First-principles data

We ran r2SCAN on Li1 Np1 Rh2 (#123) and found that its N(EF) including spin-orbit coupling is 0.62 per eV per atom. When As3 La6 Sb2 Se1 (#12) is calculated with r2SCAN+rVV10, the heat of formation is -1.82 eV atom⁻¹.